crystal  symmetry  method  E$_{f}$ [eV atom⁻¹]
MnFe$_{6}$Ge  P$\bar{6}$m2, no. 187  r2SCAN meta-GGA  0.06
Ca$_{3}$Cu$_{6}$(PO$_{4}$)$_{8}$  P1, no. 1  r2SCAN meta-GGA  -1.93
BaSrAl$_{4}$O$_{8}$  P$\bar{3}$1m, no. 162  r2SCAN meta-GGA  -3.33
Zr2Pd3Cu2  C2/m  r2SCAN meta-GGA  -0.54
K$_{2}$YNpTe$_{4}$  P2/m, no. 10  r2SCAN+rVV10  -1.55
Hf$_{3}$NiPd$_{3}$As$_{4}$  Pm, no. 6  r2SCAN meta-GGA  -0.82
Sr$_{4}$Ga$_{2}$O$_{7}$  P2$_{1}$/c, no. 14  r2SCAN meta-GGA  -2.71
MgHf$_{5}$Ru$_{6}$  Immm, no. 71  r2SCAN meta-GGA  -0.75